Simulation summary

MS2 predicts that RbSrBr2I in P4/mmm (remark: doubtful: it includes the strain energy of another functional's geometry) has a heat of formation of -2.0 eV per atom.